Computed values

Compound; Space group; Theory; Result
rhombohedral Fr4CdNi3F12 (francium cadmium nickel fluoride); R-3m; DFT-HSE06; "calculated lowest direct bandgap 5.54 eV; calculated band gap in the presence of spin-orbit coupling 5.51 eV"
triclinic ZrBr2 (zirconium bromide); P-1; DFT-HSE06; calculated lowest direct bandgap 1.11 eV